DFT results

## monoclinic MgSe$_{6}$Sn$_{5}$ in C2/m
r2SCAN meta-GGA results
V/N: 27 A^3/atom